LAK run on Sr₂PbTiO₆ (space group P4mm, No. 99) finished: conduction-band effective mass = 0.36 m_0
r2SCAN meta-GGA run on LiGaMo₂O₈ (space group P1̄, No. 2), (010) biaxial strain, ε = -1.2% finished: conduction-band effective mass = 5.53 m_0